First-principles data

Calculations on the gas-phase reaction Ir(iPr-amd)(chd) + H2 → IrH(chd) + HiPr-amd (chd: 1,3-cyclohexadiene, iPr-amd: N,N'-diisopropylacetamidinato) with transition-state theory on ωB97M(2)//PBE0-D3(BJ) (remark: not checked against measurements; the saddle lies below the separated products; oxidative addition wasn't searched) yield a log10 k_eff (s⁻¹) per molecule at 100 Pa co-reactant pressure and 200 °C of -8.1, a log10 k_eff (s⁻¹) per molecule at 100 Pa co-reactant pressure and 300 °C of -4.8 and a log10 k_eff (s⁻¹) per molecule at 100 Pa co-reactant pressure and 400 °C of -2.4.
With DFT (PBEsol), we obtain for the step along [001] on the (110) surface of Ta (tantalum) [Im-3m, #229] (unreconstructed, monatomic step, from vicinal (210), terrace width 7.0 Å) a reduction in step energy per period due to relaxation of 243 meV, a number of extra broken bonds per step period relative to the terraces (3.41 Å cutoff) of 2, a period along the step edge of 3.28 Å and a height of the surface step of 2.32 Å.
With r²SCAN+rVV10, we obtain for the reaction HF(g) → HF(surface, split or whole) on initially clean wurtzite ZnO(10-10) surface after adsorption of 6.0 HF molecules per nm² (periodic surface cell, 1.34 nm² in area) (remark: not checked against measurements; a rebuilt layer, which a real surface needn't reach) an average reaction energy from zero to this coverage of -1.59 eV and a mean ΔE_rxn from 4.5 nm⁻² up to this coverage of -1.36 eV.
With r²SCAN on r²SCAN+rVV10 geometries, we obtain for an O atom (bonded to H and C, and to Ir of the surface; donating an H bond to O) of intact adsorbed acetylacetone (enol) on (2×2)-O_fcc/Ir(111) at θ_O = 0.25 (adsorbed at an areal density of 0.98/nm²) (remark: a bond of the surface opens) a Q_Bader of O (ground state) of -1.09 e, a q_Bader(O) with the core hole (hole charge included) of -0.73 e and a core-hole-induced increase in the adsorbate's Bader electron count (overestimates CT) of 0.57.
With a collision-limit estimate on r²SCAN-D4//PBE0-D3(BJ), we obtain for the gas-phase reaction GeMe3(dmae) → GeMe3 + dmae (dmae: 2-dimethylaminoethoxo) (remark: not checked against measurements) a common logarithm of an upper bound on the high-pressure-limit rate constant in s⁻¹ at 200 °C of -17.5, a common logarithm of an upper bound on the high-pressure-limit rate constant in s⁻¹ at 300 °C of -10.9 and a common logarithm of an upper bound on the high-pressure-limit rate constant in s⁻¹ at 400 °C of -6.3.
With r²SCAN+rVV10, we obtain for a ferroelectric Pca2_1 HfO2(001) film sandwiched between N-terminated TaN(111) electrodes under short-circuit conditions (d = 8 cation planes, B1-phase TaN strained to be commensurate with the film, one domain, abrupt junctions, P referred to the cubic fluorite parent phase) (remark: not checked against measurements; an electrode reconstructed) an out-of-plane polarization P_z of the film's central structure, evaluated at zero field with cubic fluorite as the reference of 73.2 μC/cm2, a D (mid-film) of 77.1 μC/cm2 and a perpendicular strain ε_⊥ at the centre of the film, measured from bulk with the same in-plane lattice of -1.0 %.
Calculations on the aqueous cleavage of the Si-O bond of SiF3-OSO2OH (a cluster model of SiO2 in sulfuric acid) by water (helped by H3PO4) (3 further explicit waters, etchant at 1 mol/L, associative path) with ωB97M-V/C-PCM//B3LYP-D4 (remark: this method missed its lab check) yield a G(TS4) − G(separated reactants) for Si-O cleavage at 25 °C of -19.0 kJ mol⁻¹ and a relative Gibbs energy of the post-reaction complex (25 °C, separated reactants as zero) of -21.8 kJ mol⁻¹.
With r²SCAN on r²SCAN+rVV10 geometries, we obtain for a C atom (in C4H12NSi; bonded to 3 H and N; one of 2 alike) of the adsorbed product of the step SiMe2(NMe2)2 → SiMe2(NMe2)* + NMe2* on clean α-Al2O3(0001) slab (adsorbed at an areal density of 0.73/nm²) (remark: the product may have lower forms) a Q_Bader of C (ground state) of 0.26 e, a q_Bader(C) with the core hole (hole charge included) of -0.80 e, a core-hole-induced increase in the adsorbate's Bader electron count (overestimates CT) of 0.11 and a highest minus lowest initial-state C 1s core-level shift (CLS) among like atoms of 0.25 eV.
With optB86b-vdW on r²SCAN geometries, we obtain for aluminum diffusing by the vacancy mechanism in Rh (rhodium) [Fm-3m, #225] (substitutional on the Rh site, paired with V_Rh) (remark: the same calculation in r2SCAN missed its lab check on differences between solutes) an E_a for diffusion, equilibrium c_v of 3.64 eV and an activation energy of diffusion at a fixed vacancy concentration of 1.60 eV.
Calculations on the reaction O-AlEt2* → O-AlHEt* + CH2=CH2 (β-hydride elimination; following O-H* + AlEt3 → O-AlEt2* + C2H6; the grafted Al is bonded to one O and one OH of the surface) on α-cristobalite SiO2(101) with single silanols (one OH per surface Si) at 4.9 per nm² (slab model with a 1.63 nm² lateral cell) with transition-state theory on ωB97M-V//r²SCAN+rVV10 (remark: not checked against measurements) yield a decadic logarithm of the kinetic constant for passing over the barrier, k in s⁻¹, at 100 °C of -14.9, a decadic logarithm of the kinetic constant for passing over the barrier, k in s⁻¹, at 200 °C of -8.9, a decadic logarithm of the kinetic constant for passing over the barrier, k in s⁻¹, at 300 °C of -5.0 and a decadic logarithm of the kinetic constant for passing over the barrier, k in s⁻¹, at 400 °C of -2.3.
Calculations on the gas-phase reaction Ru(Me-amd)2 + H2O → Ru(OH)(Me-amd) + HMe-amd (Me-amd: N,N'-dimethylacetamidinato) with PBE0-D3(BJ) yield an imaginary frequency of the transition state (absolute value) of 101 1/cm, an internuclear distance of the partially broken O-H bond in the activated complex of 1.006 Å, an internuclear distance of the partially broken Ru-N bond in the activated complex of 2.471 Å, a d_TS(N-H), forming bond of 1.656 Å and a d_TS(Ru-O), forming bond of 2.343 Å.
Calculations on the second transition state in the aqueous cleavage of the Si-C bond of Si(CH3)2(OH)-CH3 (a cluster model of a low-k organosilicate) by HF (3 further explicit waters, etchant at 1 mol/L, dissociative path; at this point: Si-F forms) with ωB97M-V/SMD//B3LYP-D4 yield an IAO charge on the central Si atom of 1.74 e and a leaving C atom charge (IAO) of -0.67 e.
With ωB97M-V//ωB97X-D3(BJ), we obtain for the gas-phase reaction SiCl3(CH2CH2CH3) + Si(NH2)(OSiH3)3 → SiCl2(NH2)(CH2CH2CH3) + SiCl(OSiH3)3 (second reactant: a molecular model of an amino group on oxide; surface modeled: silicon oxynitride) an Eckart transmission coefficient for the highest-energy transition state at 100 °C of 1, an Eckart transmission coefficient for the highest-energy transition state at 200 °C of 1, an Eckart transmission coefficient for the highest-energy transition state at 300 °C of 1 and an Eckart transmission coefficient for the highest-energy transition state at 400 °C of 1.
Calculations on an O atom (bonded to 1 In, 1 Ga and 1 Zn at 1.87 to 2.12 Å) in amorphous InGaZnO4 of low density (4.75 g/cm³) (defect-free, quenched sample 4) with r2SCAN meta-GGA (remark: such values missed their lab check; a learned potential made the glass) yield a ¹⁷O quadrupolar coupling constant C_Q of 4.88 MHz and an asymmetry parameter η of the electric field gradient tensor of 0.58.
With optB88-vdW//rev-vdW-DF2, we obtain for SiHCl2 adsorbed on Si-terminated tetragonal MoSi2(112) precovered with 19.4 Mo per nm² (1.24 nm² cell) (remark: the same calculation in rev-vdW-DF2 missed its lab check on clean surfaces; a pose with a barely broken bond is lower; an adsorbed state may be short-lived) a formation energy referenced to gas-phase HCl, SiH4 and H2 of -4.19 eV.
With r2SCAN meta-GGA, we obtain for interstitial H at the threading screw (c-type) dislocation in GaN [P63mc] (Burgers vector [0001], line along [0001], lowest core structure found, one defect per 10.4 Å of line) (remark: not checked against measurements) a +1/-1 charge-state transition energy at the dislocation core, referenced to the bulk valence band edge of 1.56 eV and a +1/-1 charge-state transition energy in the bulk crystal, away from the dislocation, referenced to the bulk valence band edge of 2.22 eV.
With r2SCAN meta-GGA, we obtain for W on Sc's site in Al3Sc [Pm-3m] a Bader charge on W of -2.49 e, an atomic magnetic moment of tungsten of 0.0 μB, a relaxation volume of -11.2 Å^3 and a shortest W-Al interatomic distance of 2.83 Å.
Calculations on gaseous SiH2(NHtBu)2 (name: bis(tert-butylamino)silane (BTBAS)) with binary-encounter-Bethe (BEB) theory on Hartree-Fock orbitals with an ωB97M-V threshold (remark: not checked against measurements) yield a σ_max (total electron-impact ionization) of 28.9 Å² and an electron energy at the ionization cross section maximum of 76 eV.
Calculations on KCu4As2 [R-3m] (r2SCAN structure) with HSE06 + Boltzmann transport with a constant mean free path (remark: the same calculation in r2SCAN missed its lab check; the mean Hall coefficient's sign depends on the scattering that is assumed; so anisotropic that a polycrystal's value can lie far from the mean; numerically unsure, as it hardly conducts in one direction) yield a Hall carrier density at 295 K from the absolute value of the average Hall coefficient of 0.607 ×10²² cm⁻³.
Calculations on an O atom (bonded to 2 In and 1 Ga at 1.91 to 2.11 Å) in amorphous InGaZnO_x (In/Ga/Zn molar ratio 3/2/1) (sample 1, generated by quenching, no defect introduced) with LAK on r²SCAN geometries (remark: such values missed their lab check; a learned potential made the glass) yield a ¹⁷O quadrupolar coupling constant C_Q of 5.59 MHz.
Calculations on an O atom (bonded to C, and to Al of the surface; one of 2 alike) of intact adsorbed CO2 on NiAl(110) (clean surface) (adsorbed at an areal density of 1.08/nm²) with RPBE ΔSCF on r²SCAN+rVV10 geometries (remark: not checked against measurements; at best metastable, as a reacted form is lower) yield an O 1s binding energy shift relative to O bonded to C in gas-phase CO2 (work function of the adsorbate-free surface added) of -5.57 eV.
Calculations on interstitial Mn in diamond-cubic Ge [Fd-3m] (in the lowest form on its migration path) with HSE06 hybrid DFT (remark: the same calculation in r2SCAN missed its lab check) yield a principal value of the isotropic elastic dipole tensor, P, for q = +2 and E_F = E_VBM (positive = expansive) of 7.6 eV.
Calculations on the aqueous cleavage of the Si-Si bond of Si(SiH3)2F-SiH3 (a cluster model of silicon) by HF2⁻ (3 further explicit waters, etchant at 1 mol/L, an alternative to the lowest path found, associative path) with PBE0-D3(BJ)/SMD//B3LYP-D4 (remark: this method missed its lab check; rough, as a constrained structure stands in for a saddle) yield a maximum Gibbs energy rise from the reactants or any minimum to a later transition state at 25 °C of 89.4 kJ mol⁻¹.
Calculations on gaseous c-C4HF7 (name: heptafluorocyclobutane) with ωB97M-V//ωB97X-D3(BJ) yield a positive-ion energy change on relaxing from the neutral's geometry (ion undergoes rearrangement) of -0.91 eV.
Calculations on HCOOH adsorbed on bare monoclinic ZrO2(-111) (coverage 0.75 per nm², reacted: split into CHO2 (on Zr) and H (on O), 1 O-H bond opened) with rev-vdW-DF2//r²SCAN+rVV10 (remark: other products may be lower) yield an energy of reactive adsorption from the gas phase, negative for exothermic adsorption of -2.41 eV.
With r2SCAN meta-GGA, we obtain for a Ga atom (bonded to 4 O; 2.92 Å from the defect) at interstitial H (charge -1; as a hydroxyl; nearest metals Ga at 2.4 Å, In at 2.6 Å, Ga at 2.9 Å, Ga at 3.0 Å and Ga at 3.1 Å) in a-In-Ga-O (cation ratio In:Ga = 1:1) (remark: such values missed their lab check; a learned potential made the glass; metals trap two of the electrons, and in HSE06 such forms are almost never as stable as charge +1; includes a lasting rearrangement of the glass) a ⁷¹Ga quadrupolar coupling constant C_Q of 17.3 MHz and an asymmetry parameter η of the electric field gradient tensor of 0.53.
With harmonic transition-state theory on optB88-vdW//rev-vdW-DF2, we obtain for the reaction MoBr2* + H* → MoBr* + HBr* on Mo(110) (remark: the same calculation in rev-vdW-DF2 missed its lab check on barriers; probably too high; only an estimate, as no saddle converged) a common logarithm of the rate constant of the forward reaction in s⁻¹ per site, at 200 °C and unit coverages of -12.8, a common logarithm of the rate constant of the forward reaction in s⁻¹ per site, at 300 °C and unit coverages of -8.0 and a common logarithm of the rate constant of the forward reaction in s⁻¹ per site, at 400 °C and unit coverages of -4.7.
Calculations on Si–Cl bond cleavage in SiCl3-Cl by OH⁻ in aqueous solution (extra explicit waters: 3, etchant: 1 M, mechanism: associative) with PBE0-D3(BJ)/SMD//B3LYP-D4 (remark: this method missed its lab check) yield a Gibbs energy change ΔG for forming the prereaction complex from the separated reactants at 25 °C of 33.9 kJ mol⁻¹, a G(TS1) − G(separated reactants) for Si–O bond formation with H transfer at 25 °C of 55.8 kJ mol⁻¹, a ΔG of the adduct intermediate with respect to the separate reactants at 25 °C of -86.2 kJ mol⁻¹, a G(TS2) − G(separated reactants) for the Si–Cl bond-breaking step at 25 °C of -82.4 kJ mol⁻¹ and a relative Gibbs energy of the post-reaction complex (25 °C, separated reactants as zero) of -122.3 kJ mol⁻¹.
Calculations on B6O (boron suboxide) [R-3m, #166] with rev-vdW-DF2 (remark: not checked against measurements) yield a free energy of formation from α-rhombohedral boron and O2 gas (1 bar) at 200 °C, harmonic approximation of -0.653 eV/atom, a free energy of formation from α-rhombohedral boron and O2 gas (1 bar) at 300 °C, harmonic approximation of -0.638 eV/atom and a free energy of formation from α-rhombohedral boron and O2 gas (1 bar) at 400 °C, harmonic approximation of -0.623 eV/atom.
With r²SCAN+rVV10, we obtain for the reaction Si-H + NH3 → Si-NH2 + H2 of one molecule with one Si-H bond in hydrogenated amorphous silicon carbonitride (SiCN:H) with 21% H (modelled as Si46N32C26H28) (at one 1.49 Å bond picked for a low product, with the attacked Si bonded to 1 H, 2 N and 1 C, and the leaving H to 1 Si, at the transition state) (remark: the glass is a bond-switching model) an imaginary frequency ω_i of the unstable mode in an otherwise rigid glass of 1375 1/cm, a Si–H distance for the scissile bond (attacked to departing atom) of 1.84 Å, a r(Si_attacked–N_molecule) of 1.84 Å, a r(N_mol···H_transferred) of 1.26 Å and an internuclear distance r between the leaving and transferred H atoms of 1.08 Å.
Calculations on indium-doped zinc blende Al0.83Sc0.17N, 12.5 at.% on the cation sublattice (fully relaxed Al34Sc8In6N48 supercell, one special quasi-random structure) with r²SCAN+rVV10 yield a mean q_B(Al) of 2.49 e, a mean q_B(Sc) of 1.87 e, a mean q_B(In) of 1.49 e and a mean q_B(N) of -2.26 e.
With r²SCAN with HSE06 band edges, we obtain for a chromium interstitial (Cr_i) in ordered Hf0.5Zr0.5O2 [Cmmm, #65] (best-case growth conditions for incorporation, μ_Cr = 0 eV with the elemental standard state as zero) (remark: a lower state may be missing; the defect may not keep this charge in a larger cell; an unsure finite-size correction; not checked against measurements) a formation energy E_f of the defect with charge +6 for a Fermi level at the top of the valence band of -9.97 eV.